| crystal | space group | case | theory | remark | result |
|---|---|---|---|---|---|
| orthorhombic ordered CdSe0.75S0.25 | No. 31 | neutral missing Se atom (V_Se) | r2SCAN+rVV10 | - | net moment change per monovacancy (ΔM_vac) 0.00 Bohr magnetons |
| orthorhombic lithium aluminum disulfide (110) | No. 33 | - | r2SCAN+rVV10 | may be polar | surface energy per unit area 0.82 J/m² |